Computed values

Crystal & Space group & System & Theory & Remark & ⁷⁵As isotropic hyperfine coupling constant a$_{iso}$ [MHz] & Axial component T of the As-75 hyperfine tensor (A∥ = a$_{iso}$ + 2T) [MHz] \\
\hline
zinc-blende GaAs & F-43m & Sn on Ga's site next to interstitial H, charge +1, spin 1/2, about C3v symmetry, nucleus: As with 1 H at 1.56 Å, 3 Ga at 2.48 Å and 1 Sn at 2.95 Å, 2.95 Å from the atom with the most spin & HSE06 hybrid DFT & this charge is never the stable one; the isotropic part lacks core polarization; in a test radical the isotropic part was over 25% off the all-electron value & 421 & -16.8 \\